P4N4Cl8 (P42/n): calculated and measured properties

Density: calculated: r²SCAN+rVV10 2.3 g/cm³ | lab: 2.2 g/cm³ (X-ray lattice constants); 2.18 g/cm³ (pycnometry)
Formation energy: calculated: r²SCAN+rVV10 -0.774 eV/atom | lab: -259.2 kcal/mol, or -0.7025 eV/atom (formation enthalpy, combustion calorimetry)